DFT results

r²SCAN+rVV10 shifted to the HSE06 gap run on MgMnTe4 (P21/c) finished: refractive index extrapolated to infinite wavelength = 3.24, high-frequency dielectric constant = 10.5, index of refraction n for 589 nm light = 3.91, birefringence in the long-wavelength limit = 0.066, Δn at 589 nm = 0.353, energy at which direct absorption first reaches 1 per micrometre = 1.44 eV
r²SCAN shifted to the HSE06 gap with spin–orbit coupling run on BiAsTe3 (P21/m) finished: refractive index extrapolated to infinite wavelength = 5.53, high-frequency dielectric constant = 30.6, index of refraction n for 589 nm light = 5.06, birefringence in the long-wavelength limit = 1.095, Δn at 589 nm = 0.387, energy at which direct absorption first reaches 1 per micrometre = 0.69 eV
r²SCAN+rVV10 shifted to the HSE06 gap run on TaP₂NCl₁₂ (C2/c, monoclinic) finished: refractive index extrapolated to infinite wavelength = 1.85, high-frequency dielectric constant = 3.43, index of refraction n for 589 nm light = 1.90, birefringence in the long-wavelength limit = 0.023, Δn at 589 nm = 0.026, Abbe's number = 22
r²SCAN+rVV10 shifted to the HSE06 gap run on K₂DySbTe₄ (P2/m, monoclinic) finished: refractive index extrapolated to infinite wavelength = 3.01, high-frequency dielectric constant = 9.05, index of refraction n for 589 nm light = 3.98, birefringence in the long-wavelength limit = 0.400, Δn at 589 nm = 1.207, energy at which direct absorption first reaches 1 per micrometre = 1.93 eV
r²SCAN shifted to the HSE06 gap run on Sr₂GaAlS₅ (Cmc2₁, orthorhombic) finished: refractive index extrapolated to infinite wavelength = 2.28, high-frequency dielectric constant = 5.18, index of refraction n for 589 nm light = 2.37, birefringence in the long-wavelength limit = 0.056, Δn at 589 nm = 0.071, Abbe's number = 19
r²SCAN+rVV10 shifted to the HSE06 gap run on CaSb₃O₄Br₃ (I4mm, tetragonal) finished: refractive index extrapolated to infinite wavelength = 2.41, high-frequency dielectric constant = 5.82, index of refraction n for 589 nm light = 2.57, birefringence in the long-wavelength limit = 0.190, Δn at 589 nm = 0.189, energy at which direct absorption first reaches 1 per micrometre = 2.31 eV
r²SCAN+rVV10 shifted to the HSE06 gap run on Rb₂Ag₂PaTe₄ (C2/m, monoclinic) finished: refractive index extrapolated to infinite wavelength = 2.61, high-frequency dielectric constant = 6.79, index of refraction n for 589 nm light = 2.98, birefringence in the long-wavelength limit = 0.195, Δn at 589 nm = 0.382, energy at which direct absorption first reaches 1 per micrometre = 2.00 eV
r²SCAN shifted to the HSE06 gap run on Dy₄B₄O₁₁F₂ (C2/c, monoclinic) finished: refractive index extrapolated to infinite wavelength = 1.82, high-frequency dielectric constant = 3.30, index of refraction n for 589 nm light = 1.84, birefringence in the long-wavelength limit = 0.034, Δn at 589 nm = 0.035, Abbe's number = 69